Crystal & Space group & Theory & DOS near EF (about ±0.2 eV) [states/eV per atom] \\
\hline
Ta3Hf3GeSi2 & P-62m, no. 189 & optB86b-vdW & 0.516 \\